formula	space group	system	method	remark	E_vac − E_VBM [eV]	expt.
InBi(110) surface	F-43m, #216	film 9.5 angstroms in thickness	PBEsol	-	4.16	-
PbCl2-type ThS2	Pnma	(001) surface, 17.1 Å film	PBEsol	-	5.06	-
HfO2(001) surface	Pbca, #61	film 5.0 angstroms in thickness	MS2	-	7.47	-
GaAlAs2	-	(11-20) surface slab, around 10 Å thick, {110} surface in the parent cubic setting	PBE0@PBE	-	5.87	-
CaMg2Sb2(0001) surface	P-3m1, #164	film 7.5 angstroms in thickness	PBE	-	3.74	-
CdCl2	-	Sb substituting for Cd in a sheet, 25% Sb	LAK	-	5.60	-
CrSBr	Pmmn, #59	two-dimensional crystal, 2-layer	LDA	-	5.80	-
MgO	-	(10-10) surface slab, ca. 14 Å thick, outermost magnesium exchanged for cadmium	PBE+D3(BJ)	-	5.43	-
YSc4N5(110) surface	I4/m, #87	film 15.3 angstroms in thickness	PBE	-	3.86	-
cubic CsO4Cl	F-43m	(110) surface, 11.4 Å film	PBE+D3	doubtful: the cells may differ in a second way, such as a distortion that only some of them made, so their differences needn't come from the stated change	6.73	-
antifluorite Li2Se(111) surface	Fm-3m, #225	film 13.7 angstroms in thickness	PBEsol	-	4.54	-
PbSi2C3(100) surface	Imm2, #44	film 9.8 angstroms in thickness	HSE06	-	5.55	-
Y4CdAs4S(11-20) surface	R3m, #160	film 4.5 angstroms in thickness	PBE	-	4.87	-
MgZnO2(100) surface	Pmn21, #31	film 9.9 angstroms in thickness	PBE+D3	-	5.86	-
GaAlN2	Pmn21	(100) surface, 7.9 Å film	LDA	-	6.04	-
AgCuIn2S4(100) surface	I-4, #82	film 11.2 angstroms in thickness	r²SCAN	-	5.25	-
LaSi2TaO8	I-4m2	(100) surface, 6.9 Å film	PBE	-	7.18	-
skippenite (Bi2Se2Te)	R-3m	sheet, 3 layers	PBE+D3(BJ)	-	5.44	-
BiSbTe3	R3m, #160	two-dimensional crystal, 1 monolayer	PBE+D3	-	5.04	-
tetragonal ZrO2(101) surface	-	film 5.9 angstroms in thickness	HSE06@PBE	-	7.82	-
β-ZrNI	-	two-dimensional crystal, 2-layer	optB88-vdW	-	5.45	-
ZrTiO4	C2/m	(100) surface, 6.1 Å film	LDA	-	7.94	-
wurtzite AlN(11-20) surface	P63mc, #186	film 7.8 angstroms in thickness	r²SCAN	-	5.88	AlN (P63mc): ionisation energy = 9.5 eV (air-exposed epitaxial film, unchanged after sputter and anneal, synchrotron ARUPS)
BP	-	(110) surface slab, ca. 10 Å thick, outermost phosphorus exchanged for arsenic	PBE	-	5.04	-